Simulation summary

cubic Bi4GeS8 in #216
functional: r2SCAN meta-GGA
shear modulus: 9 GPa
Young's modulus: 26 GPa

triclinic Sr3P4O13 in #2
functional: r2SCAN meta-GGA
shear modulus: 32 GPa
Young's modulus: 82 GPa

GaTa3Se6 in P6322
functional: r2SCAN meta-GGA
shear modulus: 28 GPa
Young's modulus: 67 GPa

TiO2 in C2/m
functional: DFT (PBEsol)
shear modulus: 61 GPa
Young's modulus: 166 GPa
lab value: TiO2 (rutile, P42/mnm): shear modulus = 115 GPa; TiO2 (tetragonal): Young's modulus = 287 GPa (293 K, polycrystal average from single-crystal data)

monoclinic AgTiP2S6 in #5
functional: r2SCAN+rVV10
shear modulus: 11 GPa
Young's modulus: 28 GPa

monoclinic K2Ni2Si2O7 in #12
functional: r2SCAN+U
shear modulus: 30 GPa
Young's modulus: 79 GPa

La2Au in Pnma
functional: DFT (PBEsol)
shear modulus: 14 GPa
Young's modulus: 38 GPa

tetragonal Hf2Sb in #139
functional: r2SCAN meta-GGA
shear modulus: 31 GPa
Young's modulus: 85 GPa